amorphous InGaZnO4 with a low mass density of 5.53 g cm⁻³, O atom (bonded to 2 In and 2 Zn; 3.55 Å from the defect) at interstitial H (charge +1; as a hydroxyl; nearest metals Zn at 2.5 Å, Ga at 2.7 Å, In at 2.8 Å, Zn at 2.9 Å and Zn at 3.0 Å) by r2SCAN meta-GGA (remark: such values missed their lab check; a learned potential made the glass) => oxygen-17 quadrupolar coupling C_Q 1.25 MHz, quadrupolar asymmetry parameter ηQ 0.89